tetragonal SrCoIrGe<sub>2</sub> [No. 119], Ir-193 Moessbauer spectrometry / r²SCAN / δ<sub>IS</sub> (Ir, rel. to Ir metal) -0.09 mm/s
monoclinic Sr<sub>3</sub>Ni<sub>4</sub>Ir<sub>2</sub> [No. 12], Ir-193 Moessbauer spectrometry / r²SCAN / δ<sub>IS</sub> (Ir, rel. to Ir metal) 1.74 mm/s